{"compound": "Li2CoGaF8", "space_group": "Cmmm, no. 65", "method": "r2SCAN+U", "net magnetization [μB per atom]": 0.00}
{"compound": "Rb2MnZrS4", "space_group": "Fddd, no. 70", "method": "r2SCAN+rVV10", "electric field gradient V_zz at S [×10²¹ V/m²]": 3.60, "quadrupole asymmetry parameter for sulfur": 0.79, "magnitude of e²qQ/h at the S site [MHz]": 6.04, "max. NQR freq. (S) [MHz]": 3.32}
{"compound": "Zr2Cu2Ga", "space_group": "P4/mbm, no. 127", "method": "r²SCAN", "number of electrons in occupied 4d states per Zr atom": 3.1, "occupied Zr 4d band center relative to the Fermi level [eV]": -1.90, "number of electrons in occupied 3d states per Cu atom": 9.6, "occupied Cu 3d band center relative to the Fermi level [eV]": -3.59, "number of electrons in occupied 4s states per Ga atom": 1.2, "occupied Ga 4s band center relative to the Fermi level [eV]": -6.75}
{"compound": "C27H26O5S", "space_group": "P1", "method": "r2SCAN+rVV10 shifted to the HSE06 gap", "n(0)": 1.74, "electronic dielectric constant": 3.03, "RI at 589 nm": 1.78, "static electronic birefringence": 0.135, "birefringence value (Δn) at λ = 589 nm": 0.152, "V_d": 28}
{"compound": "Sc3CoRu2", "space_group": "Cmmm, no. 65", "method": "r²SCAN", "cell volume per atom [Å³ per atom]": 16.1}
{"compound": "Mg2Ag5", "space_group": "C2/c, no. 15", "method": "r²SCAN", "shear modulus G [GPa]": 26.5, "E-modulus [GPa]": 71.8, "Poisson coefficient": 0.36, "mass density [g/cm^3]": 7.93, "bulk modulus [GPa]": 84.1, "A^U": 0.98}
{"compound": "Hf2NbFe", "space_group": "P4/mmm, no. 123", "method": "r²SCAN", "plasma energy ħω_p [eV]": 4.89, "root-mean-square Fermi velocity [×10⁵ m/s]": 4.75, "λ × ρ_0 [×10⁻¹⁶ Ω m²]": 10.2, "ħω_p,min [eV]": 3.65, "Drude plasma energy (maximum over directions) [eV]": 5.40, "ρ × λ (best axis) [×10⁻¹⁶ Ω m²]": 8.50}
{"compound": "VAl28", "space_group": "I-43m, no. 217", "method": "r²SCAN", "V 3d partial density of states at the Fermi level per eV per V atom": 1.39, "Al 3p partial density of states at the Fermi level per eV per Al atom": 0.27}
{"compound": "Sr-hardystonite (Sr2ZnSi2O7)", "method": "r²SCAN", "CBM effective mass [m_e]": 0.46}
{"compound": "NaBa2OsO6", "space_group": "Fm-3m", "method": "r²SCAN", "lightness (L*)": 56, "colour parameter a*": -1, "CIE 1976 b* coordinate": -8, "CIELAB chroma C*": 8}
{"compound": "Y3Ru3Al", "space_group": "Cmcm, no. 63", "method": "r²SCAN", "density of states at the Fermi level [per eV per atom]": 0.65}
{"compound": "NaAc2MnO6", "space_group": "P21/c, no. 14", "method": "r2SCAN+U", "mean net atomic charge of Na from Bader analysis [e]": 0.86, "mean net atomic charge of Mn from Bader analysis [e]": 2.00, "mean net atomic charge of Ac from Bader analysis [e]": 2.29, "mean net atomic charge of O from Bader analysis [e]": -1.24}